First-principles data

r2SCAN+rVV10 run on cobalt adatom on rhenium (0001) finished: d(ad–Re), shortest, most stable site = 2.45 Å, vertical adatom height in the most favourable adsorption site, referenced to the clean surface's outermost atom = 1.88 Å, Bader partial charge at the energetically preferred site = 0.06 e, size of the adatom's Hirshfeld spin moment at its lowest-energy binding site = 2.09 μ_B, relative energy of the hcp site with respect to the fcc site = -0.079 eV
r2SCAN+rVV10 run on single Co atom adsorbed on a pseudomorphic Re bilayer on Ru(0001) (remark: the added element's arrangement is assumed) finished: shortest distance to an Re atom at the transition state of the lowest-barrier hop = 2.42 Å, saddle-point height over the outermost atom of the clean surface, lowest-energy hopping path = 1.98 Å, QTAIM (Bader) charge at the saddle point of the lowest-barrier hop = 0.15 e, unsigned Hirshfeld spin moment of the adatom in the transition state for the easiest hop = 2.10 μ_B